Computed values

crystal, symmetry, case, functional, vacuum work function [eV]
tetragonal WNi3Zn2 (101) surface, P4/mmm, 5.1 Å thick film, r2SCAN meta-GGA, 4.37
W3CrB4, Imm2, "(100) surface, 4.6 Å film", r2SCAN meta-GGA, 4.59
tetragonal AuZn2Ga (110) surface, P4/mmm, 12.3 Å thick film, HSE12, 4.29
hexagonal SrAl2As2 (11-20) surface, P6_3/mmc, 6.0 Å thick film, DFT (PBEsol), 4.01
tetragonal Mg4HfAg5 (101) surface, P4/mmm, 9.4 Å thick film, HSE06 hybrid DFT, 3.66
tetragonal BaAuAgGe2 (100) surface, I-4m2, 4.6 Å thick film, TASK, 2.62
LiScIrSb, F-43m, "(110) surface, 6.8 Å film", vdW-DF3-opt2, 2.85
CaPtZn3, -, "slab model of the (110) surface, t_film ≈ 10 Å, surface ∥ parent {112}_tet, Li replacing the outermost Ca", r2SCAN meta-GGA, 4.29
orthorhombic MoAl2 (001) surface, Cmcm, 9.2 Å thick film, SCAN+rVV10, 4.39
tetragonal La4Cu2O (100) surface, I4/mmm, 9.8 Å thick film, HSE06 hybrid DFT, 2.40
cubic RuSn (110) surface, Pm-3m, 4.5 Å thick film, optB88-vdW, 4.86
tetragonal Nb3Ni2 (110) surface, I4/mmm, 9.0 Å thick film, r2SCAN meta-GGA, 4.35